Calculated properties

Compound	Symmetry	Case	Functional	Remark	Result
HfZrTa₂O₉	Pm	-	HSE06	-	average volume per atom 14 A^3/atom
half-Heusler YNiBi	F4̄3m	temperature: 300, mass of: Bi, mass: 121.8	Boltzmann equation in r2SCAN, with Bi's mass set to 121.8	-	r2SCAN Boltzmann-transport lattice thermal conductivity κ_lat at room temperature, averaged over x, y and z, with the mass of one element artificially changed 10.35 W/(m K); r2SCAN Boltzmann-transport lattice thermal conductivity κl along the best-conducting direction at room temperature after mass substitution on one element 10.35 W/(m K); smallest principal component of the lattice thermal conductivity tensor at room temperature from the Boltzmann transport equation with r²SCAN and a modified mass for one element 10.35 W/(m K); κ_lat anisotropy ratio (max/min) at room temperature from the r2SCAN phonon BTE with mass substitution on a single element 1.00; direction-averaged κL at room temperature without isotope scattering (r2SCAN phonon BTE, modified atomic mass for one element) 10.60 W/(m K); r²SCAN BTE mode-averaged phonon linewidth normalized by frequency at room temperature with mass substitution on one element 0.70 %
Ba₂YCoO₅	P2₁/c	-	r2SCAN+U	-	maximum local moment m_max 2.78 μB; saturation magnetization 0.00 T; magnetic energy difference ΔE = E_other − EFM (lowest-energy other order) -4 meV per magnetic atom
YCuO₂	Pnnm	-	r2SCAN+U	-	average volume per atom 13 A^3/atom
CsCl-type HfPt (100)	-	-	r2SCAN	-	E_vac − EF 4.5 eV
HfPd₂	P6₂22	-	r2SCAN	-	net spin moment 0.0 μ_B/atom
Zn₆Ge₅SiAs₁₂	I4̄	-	r2SCAN	-	average volume per atom 22 A^3/atom
TlPb₂LaSnSe₄S	R3m	gap: HSE06, wavelength: 365, period: 100, width: 30, height: 150	an index that was given by hand	with an index that was given by hand	wire-grid PER at 365 nm 67.4 dB; optical transmission through the wire-grid polarizer (WGP) at 365 nm 57 %; thin-film refractive index (n) at λ = 365 nm 4.06; k (film, λ = 365 nm) 2.47
K₅InSe₄ (201̄)	P2₁/c	-	r2SCAN+rVV10	-	surface formation energy 0.3 J/m2
hR24-tungsten triboride (112̄3)	-	-	r2SCAN	-	surface formation energy 3.0 J/m2
KGa₃Al₂SnP₆	R3m	-	HSE06	-	net spin moment 0.0 μ_B/atom
RbNaNb2Se4	R3m	-	r2SCAN+rVV10	-	average volume per atom 22 A^3/atom
Sr₄V₃C₃Cl₄F₄	Cmcm	wavelength: 555, thickness: 200	r2SCAN	-	minimum plasma energy over polarizations 0.01 eV; intermediate-to-maximum principal plasma frequency ratio 0.99; reflectance R at λ = 555 nm 18 %; plasmonic figure of merit −ε′/ε″ at 555 nm 0.00; color coordinate L* 48; redness (a*) -2
LaZnSbO (102)	P4/nmm	-	r2SCAN+rVV10	-	ionisation energy 3.5 eV
Li₂YAg₂Te₄	P3̄m1	-	optB86b-vdW	-	enthalpy of formation -0.7 eV atom⁻¹
Y2HfN3	Immm	-	r2SCAN, from the optical spectrum	-	ħω_p (Drude) 5.30 eV